First-principles data

gaseous NbF4(NCO), name: tetrafluoro(isocyanato)niobium | ωB97M-V//ωB97X-D3(BJ) | N 2p share of the orbital emptied by vertical ionization 55 % | O 2p share of the orbital emptied by vertical ionization 31 % | F 2p share of the orbital emptied by vertical ionization 8 % | root-mean-square radius of the orbital emptied by vertical ionization 1.7 Å
monoclinic HfO2(-111) with hydroxyl coverages of 2.3 OH/nm² (terminal) and 2.3 OH/nm² (bridging), reaction OH* + EtSH → SEt* + H2O (surface group's replacement), 1.31 nm² cell | r2SCAN+rVV10 (remark: not checked against measurements; the barrier may be largely the molecule's release from another site) | activation barrier (from the adsorbed state) 0.33 eV | transition-state energy (relative to the separated reactants) -0.79 eV | reverse barrier (from the adsorbed products) 0.25 eV | overall barrier (largest rise from any state to a later one, desorption included) 1.20 eV
aqueous [CrF2(H2O)4]⁺, octahedral, quartet | ωB97M-V/SMD//B3LYP-D4 with 12 explicit outer waters | total intrinsic atomic orbital charge on the outer waters 0.43 e
L10 CuAu (P4/mmm), r2SCAN structure | HSE (remark: the lattice has imaginary phonons at 295 K in one or more functionals) | mean Fermi velocity 14.7 ×10⁵ m/s
Ca/Hf co-doped zinc-blende Al0.75Sc0.25N (2.08% Ca and 2.08% Hf, as fractions of cation sites), stress-free, one quasi-random Al34Sc12HfCaN48 cell | GGA-PBEsol (remark: not checked against measurements) | energy relative to the wurtzite phase 107.9 meV per formula unit
the gas-phase dissociative ionization e⁻ + AgCl(N2) → AgCl + N2⁺ + 2 e⁻ | r2SCAN-D4//ωB97X-D3(BJ) (remark: not checked against measurements) | thermochemical threshold energy at 0 K 16.25 eV
monoclinic ZrO2 (P21/c), interstitial F next to interstitial H, charge -1, spin 1/2, about C1 symmetry, nucleus: Zr with 7 O at 2.06 to 2.23 Å, 3.42 Å from the atom with the most spin | PBEsol on HSE06 geometries (remark: hardly checked against measurements for such a metal; this charge is never the stable one; much of the isotropic part may be the PAW potential's error; the isotropic part is numerically unsure by about 3 MHz; the orbital term is left out, and may be large; the isotropic part lacks core polarization) | isotropic ⁹¹Zr hyperfine coupling a -1.56 MHz
corundum (Al2O3), complex of germanium at the aluminum position and nitrogen at the oxygen position, charge 0, atom: N with 1 Ge at 1.79 Å and 3 Al at 1.85 to 1.93 Å, part of the defect | PBEsol ΔSCF on r2SCAN geometries (remark: such values missed their lab check) | core-level N 1s binding-energy shift (relative to N on O's site at charge -1) 1.44 eV